We ran RPBE at r2SCAN's lattice on P on O's site in wurtzite ZnO (P63mc) (charge 0, Cs symmetry) (remark: may depend on the cell's size and k-points) and found that its average distance between the defect P atom and 4 neighboring Zn atoms is 2.242 angstrom.